DFT results

Compound  Case  Method  Remark  Bader charge of Cu (ground state) [e]  Bader charge of Cu (with the core hole, counting its charge) [e]
bare Cu(100) surface  surface Cu atom (bonded to 8 Cu, and to O of the adsorbate; 0.1 Å above the adsorbate-free surface's top heavy atom; one of 4 alike) beside intact adsorbed O2, adsorbed at a surface density of 0.99 × 10¹⁴ per cm²  r2SCAN on r2SCAN+rVV10 geometries  -  0.23  0.71
clean Cu2O(111) surface  surface Cu atom (bonded to 2 O, and to C and Mo of the adsorbate; 0.8 Å below the adsorbate-free surface's top heavy atom) beside intact adsorbed Mo(CO)6, adsorbed at a surface density of 0.81 × 10¹⁴ per cm²  r2SCAN on r2SCAN+rVV10 geometries  another termination may be more stable; the surface is metastable, as it has a lower form; partly dissociated, with a bond stretched by over 18%; includes a rearrangement of the slab; a bond of the surface opens  0.51  1.01